Computed values

RhH2 (Fm-3m) / anisotropic Eliashberg theory in r²SCAN / anisotropic Migdal–Eliashberg critical temperature T<sub>c</sub> calculated with r²SCAN: 0.4 K